First-principles data

Within r²SCAN, NiIn2S4 (Imma) (remark: without LO-TO splitting) is found to have a highest-frequency Γ mode without LO–TO splitting of 370 cm-1.

MnGa2TeSe3 (P1) was studied in r2SCAN+rVV10 (remark: without LO-TO splitting), where its highest-frequency Γ mode without LO–TO splitting equals 243 cm-1.